Computed values

HSE06 hybrid DFT run on wurtzite AlN (space group P63mc), Ca on Al's site next to Ca on Al's site, charge +1, spin 3/2, about C1 symmetry, nucleus: Al with 4 N at 1.86 to 1.90 Å, 3.92 Å from the atom with the most spin (remark: the ground state is unsure; the isotropic part lacks core polarization) finished: isotropic component of the aluminum-27 hyperfine interaction = -9.34 MHz, b(²⁷Al) = (A∥ − A_iso)/2 = 0.27 MHz
ωB97X-D3(BJ) run on gas-phase oxidative addition TaHCp2 + Si2H6 → TaH(SiH3)2Cp2 finished: ΔS of reaction at 1 bar and 298 K = -203.2 J/(mol K), ZPE contribution to the enthalpy of reaction = 18.6 kJ mol⁻¹
PBE0-D3(BJ)//ωB97X-D3(BJ) run on encounter complex for gas-phase conversion of Ga(CH₃)₃ and SiCl(CH₃)₃ into Ga(CH₃)₂Cl and Si(CH₃)₄ by ligand exchange, spin multiplicity 1 (remark: not checked against measurements) finished: ΔH_298 with respect to the isolated reactants = -26.0 kJ mol⁻¹
RPBE + defect scattering theory run on Al₂Ti (space group Cmmm), oxygen–vacancy defect pair (Oᵢ–V(Ti)), a < b setting (remark: not checked against measurements) finished: isotropic average of the dilute-limit defect resistivity per at.% = 58.8 μΩ cm per at.%
HSE06 hybrid DFT run on alpha-quartz SiO2 (space group P3221), Ge on Si's site next to Mg on Si's site, charge -1, spin 1/2, about C1 symmetry, nucleus: O with 2 Si at 1.61 to 1.63 Å, 5.01 Å from the atom with the most spin (remark: HSE06, which gave the structure, may spread the hole too far) finished: ¹⁷O principal hyperfine coupling constant (smallest in magnitude) = 4.25 MHz, intermediate-magnitude principal value of the ¹⁷O hyperfine tensor = 4.31 MHz, ¹⁷O principal hyperfine coupling constant (largest in magnitude) = -10.6 MHz, core-polarization contribution to the ¹⁷O isotropic hyperfine coupling constant = 4.03 MHz
r2SCAN meta-GGA run on a regular Si atom (as a self-trapping site) near the interface of Si4O5N2 on Si(001), 1.8 Å into the amorphous Si4O5N2 from interface 1, at a site bonded to 4 N (remark: one site in one model; shallow levels aren't counted) finished: defect charge stable across the Si bandgap = 0.00 e
rev-vdW-DF2 run on Rh(PF₃)₂(ads) → Rh(PF₃)(ads) + PF₃(ads) on Rh(100) (remark: this method puts whole depositions too far uphill; a ligand is bound by another atom than usual) finished: ΔrE for separately adsorbed species = -0.11 eV
DFT (PBEsol) run on orthorhombic antipolar Hf₀.₂₅Zr₀.₇₅O₂ (space group No. 61, Pbca) containing strontium on 3.12% of its cation sites and charge-balancing oxygen vacancies on 1.56% of its O sites, fully relaxed, single Zr₂₄Hf₇SrO₆₃ SQS (remark: not checked against measurements) finished: shortest pseudocubic lattice parameter = 5.021 Å, intermediate pseudo-cubic cell parameter = 5.092 Å, long-axis lattice parameter of the pseudocubic cell = 5.253 Å
r²SCAN+rVV10 run on Pd_2 cluster on a 1T-PtSe₂ monolayer, most stable horizontal arrangement finished: smallest Pd-Pd separation within the cluster = 2.81 Å, minimum distance to surface Se atoms = 2.40 Å, Bader charge transfer from the cluster to the support (positive when the cluster loses electrons) = 0.16 e, net Hirshfeld spin moment of the cluster = 0.0 Bohr magnetons, adhesion energy from a single-point free-cluster reference at the supported geometry (positive if bound) = 4.45 eV
r2SCAN meta-GGA run on amorphous Ga-Zn oxide (Ga:Zn = 5:1), Ga atom (bonded to 5 O; 3.92 Å from the defect) at an O vacancy (charge +2; the missing O was bonded to 2 Ga and 1 Zn; nearest metals Ga at 2.1 Å, Ga at 2.5 Å, Zn at 2.6 Å, Ga at 2.9 Å and Ga at 3.3 Å) (remark: not checked against measurements; a learned potential made the glass; includes a lasting rearrangement of the glass; without the cell's charged background, about 0.2 eV higher per unit of positive charge; with the core hole its sign may differ) finished: Ga 1s binding energy shift in the initial-state approximation, relative to the Ga mean in the pristine film = 0.07 eV, initial-state Ga 1s core-level binding energy shift relative to the same atom in the defect-free structure = -0.09 eV
LAK on r²SCAN geometries run on amorphous InGaO_x (In/Ga = 1/1), O atom (bonded to 2 In and 1 Ga; 3.52 Å from the defect) at an O vacancy (charge +2; the missing O was bonded to 2 In and 1 Ga; nearest metals In at 2.3 Å, In at 2.4 Å, Ga at 3.3 Å, In at 3.4 Å and In at 3.6 Å) (remark: such values missed their lab check; a learned potential made the glass) finished: ¹⁷O NMR quadrupolar coupling parameter C_Q = 4.66 MHz
r²SCAN with HSE06 band edges run on rhombohedral YOF (space group R3̄m), niobium atom occupying an yttrium lattice site finished: ZPL energy for hole capture by the +1 charge state = 3.83 eV, relaxation energy for hole capture in charge state +1 = 1.29 eV, mean energy of the phonons coupled to hole capture by a centre of charge +1 = 70 meV, S (Huang–Rhys, lower bound) for h⁺ capture at q = +1 = 18.4, classical NMP hole-capture barrier (initial charge state +1) = 1.25 eV, FWHM at 300 K of the luminescence from hole capture by a centre of charge +1 = 0.76 eV
HSE06 on r²SCAN geometries run on amorphous multicomponent oxide with In, Ga and Zn cations in a mole ratio of 10:1:1, O atom (bonded to 3 In; 3.70 Å from the defect) at interstitial H (charge -1; as H on metal; nearest metals In at 1.9 Å, In at 2.1 Å, Ga at 2.3 Å, Ga at 2.6 Å and In at 2.8 Å) (remark: such values missed their lab check; a learned potential made the glass; usually not the lowest form at this charge) finished: ¹⁷O NMR quadrupolar coupling parameter C_Q = -3.71 MHz
r²SCAN+rVV10 run on single germanium atom on the (100) face of iridium (remark: not checked against measurements) finished: adsorption energy relative to the free atom (negative = bound) = -6.430 eV
r2SCAN meta-GGA run on amorphous multicomponent oxide with In, Ga and Zn cations in a mole ratio of 3:1:1, O atom (bonded to 3 In and 1 Ga; 2.77 Å from the defect) at interstitial H (charge -1; as H on metal; nearest metals Zn at 1.6 Å, In at 2.3 Å, In at 2.6 Å, Zn at 3.7 Å and Ga at 3.7 Å) (remark: such values missed their lab check; a learned potential made the glass; usually not the lowest form at this charge; includes a lasting rearrangement of the glass) finished: ¹⁷O NMR quadrupolar coupling parameter C_Q = -1.72 MHz, asymmetry parameter η of the electric field gradient tensor = 0.14
r²SCAN+rVV10 run on reconstructed clean β-Si₃N₄(0001) surface after adsorption of 2.7 H/nm², A = 1.50 nm² per surface cell finished: E_VBM − E_vac for the upper half of the slab = -5.78 eV, local LUMO energy in the slab's upper half (vacuum level as zero) = -2.55 eV
r²SCAN+rVV10 run on tetragonal polymorph of HfO₂ (P42/nmc) with 6.25% of its cation sites taken by Sr and 6.25% by Mo, fully relaxed, single Hf₂₈Sr₂Mo₂O₆₄ SQS (remark: not checked against measurements; the tetragonal cell is distorted, and is tetragonal only on average) finished: ε∞ (mean) = 4.82
r²SCAN+rVV10 run on 2×1-reconstructed (100) face of silicon with one hydrogen atom chemisorbed on every dimer atom, band of the umbrella of CH3 bonded to O (mixed with the antisymmetric deformation of CH3 bonded to C; antisymmetric deformation of CH3 bonded to O; one mode per cell) at the reacting site after the step Si-H* + Hf(MeCp)2Me(OMe) → Si-Hf(MeCp)2(OMe)* + CH4, A_cell = 1.2 nm² (remark: not checked against measurements; the product may have lower forms) finished: IR intensity per cell with the field normal to the surface = 0.6 km/mol
PBEsol on HSE06 geometries run on a-Al₂O₃-coated a-InGaZnO₄, O vacancy with 2 N in place of 2 O beside it (charge +3; spin moment 1 μB; 0.5 Å into the amorphous Al2O3 from the interface; nearest its centre are N at 0.7 Å, N at 1.1 Å and Al at 2.0 Å) in a stack (remark: atoms' shifts narrowly missed their lab check; one small model of the interface; includes a wider rearrangement of the stack; an unsure alignment; atoms move off their sites) finished: defect-induced initial-state Al 2p core-level shift for one atom 2.0 Å from the defect center = 0.74 eV, defect-induced initial-state In 3d core-level shift for one atom 2.3 Å from the defect center = 0.39 eV, defect-induced initial-state O 1s core-level shift for one atom 2.5 Å from the defect center = 0.78 eV, defect-induced initial-state Zn 2p core-level shift for one atom 2.5 Å from the defect center = 0.59 eV, defect-induced initial-state Al 2p core-level shift for one atom 2.7 Å from the defect center = 0.21 eV, defect-induced initial-state O 1s core-level shift for one atom 2.8 Å from the defect center = 1.37 eV
LAK on r²SCAN geometries run on amorphous multicomponent oxide with In, Ga and Zn cations in a mole ratio of 3:2:1, O atom (bonded to 3 In and 1 Zn at 2.04 to 2.23 Å), defect-free, melt-quenched sample 6 (remark: such values missed their lab check; a learned potential made the glass) finished: ¹⁷O NMR quadrupolar coupling parameter C_Q = -2.05 MHz
CCSD(T) with measured sublimation enthalpies run on conversion of one PtF₆(g) with 3 CH₃CH(CH₃)OH(g) to Pt(s), releasing 3 CH₃C(CH₃)O(g) and 6 HF(g) finished: reaction enthalpy at 298 K = -9.68 eV
HISS run on Ga_As near the Al₂O₃/cation-terminated In₀.₅Ga₀.₅As(001) interface, interface 1 (Al₂O₃ on the upper cation-terminated (001) face of In₀.₅Ga₀.₅As), 8.0 Å into In₀.₅Ga₀.₅As, bonded to 2 Ga + 2 In (remark: one site in one model; the same calculation in HSE06 missed its lab check) finished: effective U for charge state +1 = 0.31 eV, effective U for charge state 0 = 0.54 eV, effective U for charge state -1 = 0.41 eV
rev-vdW-DF2//r²SCAN+rVV10 run on (010)-oriented YF₃ surface, ligand transfer F* + Si(CH3)4 → CH3* + SiF(CH3)3, which hands CH3 to a top Y atom (originally bonded to 8 F), A = 1.66 nm² per surface cell (remark: not checked against measurements) finished: pre-reaction adsorption energy, negative for a bound state = -0.30 eV, ΔE (separated reactants → separated products) = 1.28 eV, final-state energy before desorption, relative to the separated reactants = 0.70 eV, reaction energy of the product desorption step = 0.58 eV
r2SCAN meta-GGA run on B4 AlN with 8.33% As occupancy of the anion site, Al₄₈N₄₄As₄ cell at zero stress, uniform ferroelectric switching through the h-BN-like structure (remark: the same calculation in r2SCAN+rVV10 missed its lab check; real films switch at far lower fields) finished: forward-switching intrinsic Ec, from the steepest gradient of the energy–polarization path = 68.4 MV/cm, Ec (intrinsic, max. path slope, backward) = 67.6 MV/cm
DD-PBE0 on HSE06 geometries run on m-HfO₂, yttrium–hydrogen defect pair (Y(Hf)–Hᵢ), charge -1, spin 1/2, about C1 symmetry, nucleus: O with 4 Hf at 2.12 to 2.29 Å, 2.13 Å from the atom with the most spin (remark: this charge is never the stable one) finished: isotropic hyperfine interaction with the oxygen-17 nucleus = -2.60 MHz, ¹⁷O anisotropic hfi parameter (A∥ − a)/2 = -6.99 MHz, ¹⁷O quadrupole coupling constant = -0.37 MHz, integrated spin magnetization in the atom's Voronoi volume = 0.087 electrons
HSE06 on r²SCAN geometries run on amorphous InZnO_x (In/Zn = 1/5), O atom (bonded to 1 In and 3 Zn; 2.22 Å from the defect) at an O vacancy (charge 0; the missing O was bonded to 4 Zn; nearest metals Zn at 1.6 Å, Zn at 1.7 Å, Zn at 1.8 Å, Zn at 2.0 Å and Zn at 3.4 Å) (remark: such values missed their lab check; a learned potential made the glass) finished: ¹⁷O NMR quadrupolar coupling parameter C_Q = 1.72 MHz
r²SCAN with semicore states run on amorphous InZnO_x (In/Zn = 2/1), O atom (bonded to 3 In and 1 Zn at 1.98 to 2.11 Å), defect-free, melt-quenched sample 7 (remark: such values missed their lab check; a learned potential made the glass) finished: ¹⁷O NMR quadrupolar coupling parameter C_Q = 1.74 MHz
HISS run on N on O's site near the interface of amorphous Al2O3 on amorphous InGa3Zn2O8, 0.2 Å into the amorphous InGa3Zn2O8 from interface 1 (remark: one site in one model; shallow levels aren't counted; a nearby site is lower; a lower state of another sort isn't counted; includes a wider rearrangement of the stack; a more oxidized form may be more stable) finished: lowest-formation-energy charge state with the Fermi level at the valence band edge of amorphous InGa₃Zn₂O₈ = 5 e, stable charge state at the CBM of amorphous InGa₃Zn₂O₈ = -1 e
HSE06 on r²SCAN geometries run on Ga₂O₃ in the amorphous state, Ga atom (neighbours O at 1.86, 1.87, 1.88 and 1.98 Å; H at 1.97 Å; nearest metal Ga at 2.91 Å; 1.97 Å from the defect) at an O vacancy holding one H (charge 0; as H on metal; the missing O was bonded to 3 Ga; nearest metals Ga at 1.5 Å, Ga at 1.7 Å, Ga at 2.7 Å, Ga at 2.8 Å and Ga at 3.4 Å) (remark: a learned potential made the glass; this form is never the stable one in HSE06) finished: l = 0 component of the spin population in the atom's PAW augmentation sphere = 0.010 electrons, np↑ − np↓ within the atomic PAW sphere = 0.011 electrons, d contribution to the atomic spin moment inside the PAW sphere = 0.007 electrons
r²SCAN + T-matrix and Boltzmann transport run on zinc-blende ZnSe (space group F-43m), C on Se's site, charge -2, no free-carrier scattering, 1e20 defects/cm³ (remark: this method missed its lab check on dopants that give free carriers; the defect's scattering is probably a little low) finished: relative reduction in κph (300 K) = 24 %, increase in thermal resistivity at 300 K = 17 m K/kW
r²SCAN+rVV10 with HSE06 band edges run on cristobalite-like GeSe₂ (space group I4̄2d), lead atom occupying a germanium lattice site (remark: such peaks were too low in GaN) finished: PL peak position for radiative hole capture by the -2 charge state = 1.11 eV
PBEsol on r²SCAN geometries run on ScAl (space group Pm3̄m), dissolved Ru, rich limits from the elemental reference phases or the onset of spontaneous vacancy formation, neglecting secondary compound phases (remark: the same calculation in r2SCAN missed its lab check; may not be converged with the cell's size; this route is in doubt) finished: activation energy for Sc-vacancy-mediated diffusion at equilibrium under Sc-rich conditions, referenced to the most stable site = 4.69 eV, Al-rich equilibrium activation enthalpy of diffusion via V_Sc, with its most stable site as the zero of energy = 1.89 eV